Calculated properties

| Crystal | Space group | System | Functional | Remark | Result |
|---|---|---|---|---|---|
| CuAl2 | I4/mcm | Fe_Cu | r2SCAN | not checked against measurements; it's magnetic in only some functionals | formation energy above that of the most favorable Fe site, at the Cu-rich extreme where the formation energy of a native defect falls to zero 0.01 eV; formation energy above that of the most favorable Fe site, at the Al-rich extreme where the formation energy of a native defect falls to zero 0.00 eV; E_f − E_f,min for Fe sites at mid-range chemical potentials 0.00 eV |
| CoSi2 | Fm-3m | Fe_Co | PBEsol | not checked against measurements | formation energy above that of the most favorable Fe site, at the Co-rich extreme where the formation energy of a native defect falls to zero 0.64 eV; formation energy above that of the most favorable Fe site, at the Si-rich extreme where the formation energy of a native defect falls to zero 0.00 eV; E_f − E_f,min for Fe sites at mid-range chemical potentials 0.22 eV |
| NiAl | Pm-3m | Fe on Al's site | RPBE | not checked against measurements | formation energy above that of the most favorable Fe site, at the Ni-rich extreme where the formation energy of a native defect falls to zero 0.00 eV; formation energy above that of the most favorable Fe site, at the Al-rich extreme where the formation energy of a native defect falls to zero 1.44 eV; E_f − E_f,min for Fe sites at mid-range chemical potentials 0.53 eV |
| NiSi | Pnma | Fe on Ni's site | r2SCAN | not checked against measurements | formation energy above that of the most favorable Fe site, at the Ni-rich extreme where the formation energy of a native defect falls to zero 0.28 eV; formation energy above that of the most favorable Fe site, at the Si-rich extreme where the formation energy of a native defect falls to zero 0.00 eV; E_f − E_f,min for Fe sites at mid-range chemical potentials 0.00 eV |